First-principles data

Zr2PtPdAl2 [P-6m2], Cu substituting for Pd, 1 in 6 | r2SCAN+SOC (remark: doubtful: the cells may differ in a second way, such as a distortion that only some of them made, so their differences needn't come from the stated change) | near-Fermi-level density of states (DOS, window half-width ≈ 0.4 eV): 0.661 states/eV per atom
L12 VRh3, gold substituting for rhodium (Au(Rh)), 1 in 24 | DFT-r2SCAN | near-Fermi-level density of states (DOS, window half-width ≈ 0.4 eV): 0.720 states/eV per atom
trigonal ZnAu11Ga9Sb9 [P31m] | DFT-HSE06 | near-Fermi-level density of states (DOS, window half-width ≈ 0.4 eV): 0.308 states/eV per atom
rhombohedral Ba2AuN [R-3m] | DFT-HSE06 | calculated energy band gap: 1.2 eV